crystal & symmetry & method & formation energy per atom [eV/atom] \\
\hline
trigonal CdBeSSe & P3m1 & PET-OMat-S (machine-learned potential) & -0.64 \\
TiPt2Se4Te2 & P-3m1 & rVV10 & -0.55 \\
orthorhombic TiMoRu2 & Cmcm & HSE06 & -0.40 \\
trigonal Cu3Al3SeS5 & P31m & r2SCAN & -0.80 \\